First-principles data

Calculations on Tl2SbBi in I-42d with AM05 yield an electronic density of states near the Fermi level (within about 0.2 eV) of 0.192 states/eV per atom.

Calculations on C3Ge5 in Cm, monoclinic with DFT (LDA) yield an atomic volume of 14 A^3/atom.